{"compound": "Au4Ag2ZnCd", "space_group": "I4/mmm", "method": "WC", "remark": "doubtful: it includes the strain energy of another functional's geometry", "enthalpy of mixing ΔH_mix from the P4/mmm end members Au2AgZn and Au2AgCd [meV/atom]": 18.14}